First-principles data

an O vacancy with added S near the interface of amorphous SiO2 on amorphous InGaZnO4, 3.3 Å into the amorphous InGaZnO4 from interface 1; r2SCAN (remark: one site in one model; shallow levels aren't counted; the passivant doesn't stay bonded at the defect; includes a wider rearrangement of the stack; a more oxidized form may be more stable); stable charge across the gap of amorphous InGaZnO4: 6 e
fluorinated hexagonal (wurtzite) ZnO(10-10) with a surface F density of 11.9 nm⁻², surface Zn atom (bonded to 3 O and 2 F; 1.4 Å below the adsorbate-free surface's top heavy atom) beside intact adsorbed aniline, adsorption density 0.75 nm⁻²; PBEsol ΔSCF on r2SCAN+rVV10 geometries (remark: its lab check passed, but had no case like this; the surface is metastable, as it has a lower form; its calibration, in a metal, may not carry over; a bond of the surface opens); core-level Zn 2p3/2 binding energy (from the vacuum level of the adsorbate-free surface, calibrated to one measured line): 1027.80 eV
amorphous phase of In-Ga-Zn-O with 1:4:1 cation stoichiometry, O atom (bonded to 2 In and 1 Ga at 1.85 to 2.19 Å), pristine structure from quench run 6; r2SCAN with semicore states (remark: such values missed their lab check; a learned potential made the glass); quadrupole coupling C_Q of ¹⁷O: 5.09 MHz
NH2-terminated α-cristobalite SiO2(101) at 4.9 NH2 nm⁻², etch step (*O)2Si(OH)2 + H2O(g) → (*O)Si(OH)3 + *OH (H2O breaking the Si-O back bond; once the site has reacted with 1 H2O), cell area 1.63 nm²; HSE06-D3(BJ)//r2SCAN+rVV10 with a ωB97M-V cluster correction (remark: r2SCAN+rVV10 missed its lab check on barriers; the surface is metastable, as it has a lower form); activation barrier (from the adsorbed state): 1.58 eV; transition-state energy (relative to the separated reactants): 1.10 eV; reverse barrier: 0.98 eV
HfO2 in Pca21, C on O's site next to interstitial H, charge +3, at a 3-fold site of O, C1 symmetry, local vibrational mode: the 3rd highest of 5, a bend or wag of H across its bond to C; r2SCAN; isotope shift of the harmonic wavenumber (¹³C in place of ¹²C at the defect's C): -8.5 cm-1
HfO2:(Mg,W) in the polar Pca2₁ phase, on 6.25% and 6.25% of cation sites respectively, no applied stress, random alloy modelled by one Hf28Mg2W2O64 SQS, single-domain, axis convention: 1 the longest axis, 3 parallel to P on the fluorite-referenced branch; PBEsol (remark: not checked against measurements); elastic constant C44: 84 GPa; elastic constant C55: 82 GPa; elastic constant C66: 118 GPa
In-Zn-O in the amorphous phase (In:Zn at. ratio 2:1), O atom (bonded to 2 In and 1 Zn; 3.75 Å from the defect) at interstitial H (charge -1; as a hydroxyl; nearest metals Zn at 2.4 Å, Zn at 2.7 Å, Zn at 2.7 Å, In at 2.8 Å and In at 2.9 Å); LAK on r2SCAN geometries (remark: such values missed their lab check; a learned potential made the glass; it may ionize in a larger cell; metals trap two of the electrons, and in HSE06 such forms are almost never as stable as charge +1; includes a lasting rearrangement of the glass); quadrupole coupling C_Q of ¹⁷O: 4.66 MHz
clean W(110), Ti atom (in Cl2Ti; bonded to 2 Cl, and to 4 W of the surface) of the adsorbed product of the step TiCl3* → TiCl2* + Cl* (earlier: TiCl4 dissociates at its bond to Cl), adsorption density 0.88 nm⁻²; RPBE ΔSCF on r2SCAN+rVV10 geometries (remark: its lab check passed, but had no case like this; its calibration, in a metal, may not carry over; the product may have lower forms; less sure for a transition metal in a compound); core-level Ti 2p3/2 binding energy (from the Fermi level, calibrated to one measured line): 453.95 eV
4H-SiC in P63mc, As on Si's site next to interstitial N, 4H polytype, charge +1, C1 symmetry, local vibrational mode: the highest of 4, mainly a stretch of C-N; PBEsol at r2SCAN's lattice; harmonic wavenumber: 1389 cm-1
MgO in Fm-3m, Pb on Mg's site, charge +2, no free-carrier scattering; PBEsol (partly with r2SCAN force constants) + T-matrix and Boltzmann transport (remark: the same calculation in r2SCAN missed its lab check on dopants that give free carriers; the defect's scattering is probably a little low); threshold defect concentration (lowering the lattice thermal conductivity at 300 K by 10%): 1.3e+19 cm⁻³; threshold defect concentration (lowering the lattice thermal conductivity at 300 K by 50%): 2e+20 cm⁻³
reaction Ir(C2H4)2(acac)* → Ir(C2H4)(acac)* + C2H4* on Ir(111) precovered with 6.2 CH3 per nm², 1.61 nm² cell, acac: acetylacetonate; harmonic transition-state theory on RPBE//rev-vdW-DF2 (remark: a lower path may have been missed; no saddle was found on the path; may be too fast, as any rise to the separated fragments isn't counted; the reactant is unbound in this method, so this means little); log10 of the forward rate constant in s⁻¹ (200 °C): -35.1; log10 of the forward rate constant in s⁻¹ (300 °C): -26.6; log10 of the forward rate constant in s⁻¹ (400 °C): -20.7
bare TiO2 anatase (101) surface, F atom (bonded to Ti of the surface; F-surface Ti 1.77 Å) of reacted XeF2 (split into Xe (with no bond to the surface) and 2 × F (on Ti)), adsorption density 0.86 nm⁻²; HSE06 ΔSCF on r2SCAN+rVV10 geometries (remark: its lab check passed, but had no case like this; other products may be lower); core-level F 1s binding energy (from the vacuum level of the adsorbate-free surface, calibrated to one measured line): 689.25 eV
Cl2 adsorbed on bare AlN(10-10), coverage 1.08 per nm², reacted: split into Cl (on Al) and Cl (on N), 1 Cl-Cl bond opened; ωB97M-V//r2SCAN+rVV10 (remark: not checked against measurements; other products may be lower); reactive adsorption energy from the gas (negative if exothermic): -3.73 eV
elementary step HCOOH* → COOH* + H* on C2H5-covered Ru(10-15) with 5.9 preadsorbed C2H5 per nm², supercell area of 1.35 nm²; RPBE//rev-vdW-DF2 (remark: the layer has a lower arrangement that the search missed; the search may have missed a lower arrangement of the layer; any barrier to entering the layer is left out); energy of the transition state relative to the gas-phase reactant: 1.84 eV
β-Si3N4(0001) with 6.0 NH2 and 6.0 NH per nm², reaction N-H* + Mg(EtCp)2 → N-Mg(EtCp)* + EtCpH (first ligand exchange), 1.50 nm² cell; HSE06-D3(BJ)//r2SCAN+rVV10 with a ωB97M-V cluster correction (remark: r2SCAN+rVV10 missed its lab check on barriers); activation barrier (from the adsorbed state): 1.43 eV; transition-state energy (relative to the separated reactants): 0.55 eV; reverse barrier (from the adsorbed products): 0.62 eV
an O vacancy with added 2 H near the interface of amorphous HfO2 on amorphous SiO2, 0.8 Å into the amorphous SiO2 from interface 1; r2SCAN (remark: one site in one model; a nearby site is lower; a lower state of another sort isn't counted; not checked against measurements); binding energy (positive if bound) relative to 2 free H atoms (charge +2 before and after): 6.34 eV